First-principles data

We ran r²SCAN on Ni$_{7}$Ti$_{2}$O$_{11}$ (C2/m) and found that its theoretical energy band gap is 2.03 eV.
We ran r²SCAN on Ti$_{5}$VGe$_{2}$B (Amm2) and found that its net spin moment is 0.00 μB/atom.
We ran r2SCAN+U on Ba$_{2}$BiCoO$_{6}$ (I4/mmm) and found that its volume per atom is 14.1 Å³ per atom.
We ran r²SCAN on CsLiCdSe$_{2}$ (P4$_{2}$/mmc) and found that its E$_{f}$ is -1.25 eV/atom.
When NaTlSe$_{2}$ (I4/mcm) is calculated with an optimally tuned hybrid with spin-orbit coupling, the theoretical energy band gap is 1.85 eV.
When Li$_{2}$Cu$_{2}$HfS$_{4}$ (P222) is calculated with PBE, the E$_{f}$ is -0.98 eV/atom.
When ScVF6 (R-3) is calculated with r2SCAN+U, the theoretical minimum direct band gap is 1.89 eV.
When NaBe$_{2}$AlTe$_{4}$ (Pc) is calculated with HSE06, the theoretical minimum direct band gap is 2.53 eV.
When AlCrO$_{4}$ (Cmcm) is calculated with r2SCAN+U, the largest local moment is 0.76 μB, the magnetization is 0.00 T and the E(lowest non-FM order) − E(FM) is -2 meV per magnetic atom.
We ran r²SCAN on Rb$_{2}$LiGaF$_{6}$ (Fm$\bar{3}$m) and found that its G-modulus is 21.7 GPa and its modulus of elasticity in tension is 57 GPa.
When FeTiO$_{3}$ (P1) is calculated with HSE06, the E$_{g}$ (HSE06) is 1.79 eV.
We ran r2SCAN+rVV10 on LaO(OH) (P2$_{1}$) and found that its theoretical minimum direct band gap is 4.89 eV.
We ran r²SCAN on NiMn$_{2}$S$_{3}$ (P6$_{3}$/mcm) and found that its current spin polarization P (maximized over direction) is 0.0 %, its maximal altermagnetic spin-splitting energy is 0.00 eV, its average altermagnetic spin splitting is 0.000 eV and its energy of the lowest non-altermagnetic order relative to the lowest altermagnetic order is -11.8 meV per magnetic atom.
We ran r2SCAN+U on AgFe$_{2}$OF$_{5}$ (Imma) and found that its largest local moment is 4.06 μB, its magnetization is 0.00 T and its E(lowest non-FM order) − E(FM) is -105 meV per magnetic atom.
We ran r²SCAN on Dy$_{2}$CoCrO$_{6}$ (P2$_{1}$/c) and found that its current spin polarization P (maximized over direction) is 0.0 %, its maximal altermagnetic spin-splitting energy is 0.00 eV and its average altermagnetic spin splitting is 0.000 eV.
When rutile-type SiO$_{2}$ is calculated with PBE, the volumetric mass density is 4.13 g/cm^3, the decomposition energy ΔE$_{d}$ (compound minus competing phases) is 198 meV per atom and the cohesion energy is 6.19 eV/atom. In the lab, it shows a density of 4.289 g/cm³ (stishovite) and a cohesive energy of 1809.7 kJ/mol (stishovite, 298 K, enthalpy of atomisation from thermochemical data).